We ran DFT (r2SCAN) on calcite-type ytterbium orthoborate (at 600 kelvin) and found that its frequency at which the normalised accumulated lattice thermal conductivity reaches 50% is 61 cm^-1 and its frequency at which the normalised accumulated lattice thermal conductivity reaches 90% is 173 cm^-1.